We ran r2SCAN+rVV10 on Ba8P4OF2 [I4/mmm] and found that its hole effective mass in the ab plane is 0.43 mₑ and its effective hole mass along the crystallographic c axis is 2.5 mₑ. We ran r2SCAN on Sr2HgO2Br2 [C2/m] and found that its m* of holes at 7° from the a-axis is 2.2 mₑ, its mh* (7° from c*) is 5.2 mₑ and its hole effective mass along the b axis is 7.0 mₑ.